[DFT (r2SCAN)] Mo substituting for Sc at the Σ11 (113)[1-10] symmetric tilt grain boundary in L12 Al3Sc, most stable site, one solute atom per 1.11 nm²: shortest Mo-Al distance from the solute = 2.65 Å, shortest Mo-Sc distance from the solute = 2.95 Å, Bader charge of the Mo solute = -1.88 e, Voronoi volume of the Mo solute = 16.7 Å³